The reaction Ti-O + NH3 → Ti-NH2 + H-O of one molecule with one Ti-O bond in amorphous TiSi2O6 (at one 1.82 Å bond picked for a low transition state, with the attacked Ti bonded to 6 O, and the leaving O to 1 Si and 1 Ti at an angle of 140° to the bond, at the transition state) was studied in r²SCAN+rVV10 (remark: a learned potential made the glass; other bonds change too; the attacked bond doesn't fully break), where its Bader atomic charge Q of the attacked titanium centre equals 2.27 e, its QTAIM charge of the leaving O atom equals -1.42 e, its q$_{Bader}$(N of the molecule) equals -1.40 e and its q$_{Bader}$(transferred H) equals 0.59 e.